cobalt nickel silicide (CoNi3Si8) (Pmmm) by DFT-LDA (remark: doubtful: the result may have an error that comes from the set-up or the analysis) → first-shell Si bond distance (max.) 2.687 Å
rock-salt ytterbium(II) selenide (Fm-3m), +1% biaxial strain in the (001) plane by GGA-PBE → energy difference ΔE with respect to the unstrained lattice 2.209 meV atom⁻¹, mean in-plane normal stress in the tension-positive convention 1.391 GPa